Simulation summary

r²SCAN predicts that Th2(CN2)N2 (Cmce) has a static dielectric constant of 24.2.
r2SCAN+rVV10 gives InBrF2 (C2/m, #12) a static dielectric constant of 4.9.